Relaxed structures from a DFT study of cleavage through a sheet of P on Ir sites in the (111) plane of Ir (Fm-3m); 3.91 P per nm² or 1 per 4 primitive cells of the plane, neutral cell, cut between atomic planes 2.22 Å apart

They can include metastable forms, forms that only their symmetry keeps from distorting, and reference structures, such as a clean host or a free molecule. Many lattices were held, and may come from another functional. Learned potentials proposed many of the starting structures, and made any amorphous part.

A slab (27 Ir and 1 P atoms), relaxed in r2SCAN with the first 4 atoms held:
28
Lattice="5.4355 0 0 2.7177 4.7073 0 0 0 25.8" pbc="T T F"
Ir 1.359 0.785 12.907
Ir 4.077 0.785 12.907
Ir 2.718 3.138 12.907
Ir 5.435 3.138 12.907
Ir 1.361 0.777 6.3
Ir 4.079 0.777 6.302
Ir 2.721 3.13 6.3
Ir 5.438 3.13 6.301
Ir 2.719 1.561 8.463
Ir 5.437 1.559 8.462
Ir 4.079 3.911 8.464
Ir 6.796 3.913 8.464
Ir 1.359 2.347 10.672
Ir 4.078 2.34 10.678
Ir 2.719 4.698 10.673
Ir 5.437 4.699 10.674
Ir 2.713 1.564 15.144
Ir 5.441 1.563 15.141
Ir 4.074 3.916 15.132
Ir 6.791 3.921 15.093
Ir 4.073 2.331 17.346
Ir 2.707 4.647 17.316
Ir 5.45 4.69 17.314
Ir 1.341 2.267 17.407
Ir 4.25 0.811 19.522
Ir 2.689 3.067 19.529
Ir 5.31 3.354 19.522
P 1.082 1.375 19.628

A periodic cell of the crystal with a sheet of the guest (Ir27P), relaxed in r2SCAN:
{"group": "R-3m", "cell": {"a": 5.435, "c": 46.587}, "sites": [["Ir", "6c", 0, 0, 0.143], ["Ir", "6c", 0, 0, 0.2861], ["Ir", "6c", 0, 0, 0.4289], ["Ir", "9e", 0, 0.5, 0], ["Ir", "18h", 0.0002, 0.5001, 0.5716], ["Ir", "18h", 0.0002, 0.5001, 0.714], ["Ir", "18h", 0.0005, 0.5003, 0.1427], ["P", "3a", 0, 0, 0]]}

A periodic cell of the crystal with a sheet of the guest (27 Ir and 1 P atoms), relaxed in r2SCAN:
28
Lattice="5.4355 0 0 2.7177 4.7073 0 -2.7177 -1.5691 15.566" pbc="T T T"
Ir 1.363 0.788 1.108
Ir 4.074 0.762 1.139
Ir 2.749 3.126 1.096
Ir 5.458 3.125 1.124
Ir 2.709 1.576 3.332
Ir 5.429 1.57 3.338
Ir 4.07 3.922 3.338
Ir 6.782 3.93 3.365
Ir -0.013 0.003 5.553
Ir 2.705 0.008 5.559
Ir 1.348 2.365 5.557
Ir 4.068 2.356 5.564
Ir 1.352 0.787 7.781
Ir 4.068 0.793 7.789
Ir 2.705 3.147 7.789
Ir 5.431 3.145 7.792
Ir -1.367 -0.781 9.982
Ir 1.353 -0.788 10.006
Ir -0.005 1.566 10.008
Ir 2.707 1.572 10.016
Ir -0.016 -0.042 12.207
Ir 2.728 -0.02 12.208
Ir 4.065 2.342 12.237
Ir 1.344 2.3 12.263
Ir 4.149 0.793 14.439
Ir 2.631 -1.417 14.456
P 1.088 1.293 14.481
Ir 2.683 3.095 14.468
